At the MACE-MPA-0+D3(BJ) (machine-learned potential) level, Li2InBS4 (I-4) shows an enthalpy of formation of -0.94 eV/atom.

According to r2SCAN+SOC, NbRh2Cu (P4/mmm) has a near-Fermi-level density of states (DOS, window half-width ≈ 0.2 eV) of 0.233 states/eV per atom and a mean carrier speed at the Fermi energy of 5.124 10⁵ m/s.

According to r2SCAN, rhombohedral CsSbSTe (No. 160) has a lowest optical phonon frequency at Γ (imaginary shown as negative) of 14.33 cm^-1, a ⟨ε∞⟩ of 9.605 and an orientationally averaged refractive index in the long-wavelength limit of 3.099.

At the r2SCAN level, full-Heusler NbFe2Al (Fm-3m) (-1% biaxial strain in the (110) plane) shows a lowest optical phonon frequency at Γ (imaginary shown as negative) of 248.7 cm^-1.